Computed values

C$_2$Mn$_6$PtRu (P4/mmm, tetragonal) by DFT (PBEsol) (remark: doubtful) => density of states within about 0.2 eV of the Fermi level 0.692 states/eV per atom, spin polarisation near the Fermi level 5.55 %, largest spin moment on one atom 3.006 μB